Computed values

Calculations on a (1 0 0)-oriented surface of AlCo$_{2}$Pa in Fm$\bar{3}$m, cubic with r2SCAN meta-GGA (remark: perhaps lowered by a distortion) yield a surface energy of 1.50 J/m².
Calculations on the (211) surface of Ta3Al2C in P4132 with r2SCAN meta-GGA yield a surface energy of 2.69 J/m².
Calculations on a (1 1 0)-oriented surface of AlCoSr$_{2}$O$_{5}$ in Ima2, orthorhombic with r2SCAN meta-GGA (remark: may be polar) yield a surface energy of 1.26 J/m².
With r²SCAN+rVV10, we obtain for a (01$\bar{1}$1)-oriented surface of Ir$_{3}$RuLa$_{2}$ in P$\bar{3}$m1, trigonal a surface energy of 2.02 J/m².
Calculations on a (2 0 1)-oriented surface of PdOsRe$_{3}$Ti$_{5}$ in Pm, monoclinic with r2SCAN meta-GGA yield a surface energy of 2.86 J/m².
Calculations on a (1 0 0)-oriented surface of Nb$_{24}$O$_{25}$ in P4/mmm, tetragonal with r2SCAN meta-GGA yield a surface energy of 2.01 J/m².
Calculations on a (0 0 1)-oriented surface of Sn$_{11}$RhInMg$_{5}$O$_{30}$ in Cm, monoclinic with r2SCAN meta-GGA (remark: may be polar) yield a surface energy of 1.23 J/m².
With r2SCAN meta-GGA, we obtain for a (0 0 1)-oriented surface of Ir$_{5}$B$_{2}$P in I4/mcm, tetragonal (remark: perhaps lowered by a distortion) a surface energy of 1.47 J/m².
Calculations on the (010) facet of In2PdI8 in C2/m with r²SCAN+rVV10 yield a surface energy of 0.11 J/m².
Calculations on the (301) surface of Ca2BeZn3P4 in P21/m with r2SCAN meta-GGA yield a surface energy of 0.64 J/m².
Calculations on a (0 1 0)-oriented surface of Sc$_{7}$ZrV$_{7}$O$_{32}$C in Cm, monoclinic with r2SCAN meta-GGA yield a surface energy of 0.61 J/m².
With r2SCAN meta-GGA, we obtain for a (0 2 1)-oriented surface of Ba$_{3}$Nb$_{2}$O$_{9}$ in Cm, monoclinic a surface energy of 0.60 J/m².
Calculations on a (3 1 0)-oriented surface of Al$_{2}$Nb$_{3}$C in P4$_{1}$32, cubic with r2SCAN meta-GGA yield a surface energy of 2.57 J/m².
Calculations on the (311) surface of LiSiB in F-43m with r2SCAN meta-GGA (remark: may be polar) yield a surface energy of 2.02 J/m².
With r2SCAN meta-GGA, we obtain for a (20$\bar{2}$1)-oriented surface of AuTaTiN in P6$_{3}$mc, hexagonal a surface energy of 1.87 J/m².
With r²SCAN+D4, we obtain for a (11$\bar{2}$2)-oriented surface of GaTeBr in P3m1, trigonal a surface energy of 0.34 J/m².